Calculated properties

1. a-SiO$_2$ terminated by OH at an areal density of 4.1 nm⁻², band of the O-H stretch of hydrogen-bonded OH bonded to Si (mixed with the O-H stretch of weakly hydrogen-bonded OH bonded to Si; the higher in wavenumber of 2 such; one mode per cell) at the reacting site before the step O-H* + O-Si(nPr)Cl2* → (O)2Si(nPr)Cl* + HCl (earlier: Si(nPr)Cl3 binds at O-H and loses Cl as HCl), supercell cross-section 1.5 nm²: rev-vdW-DF2 (remark: not checked against measurements; one small patch, and a learned potential made the glass) infrared band strength per cell for out-of-plane polarisation 150 km/mol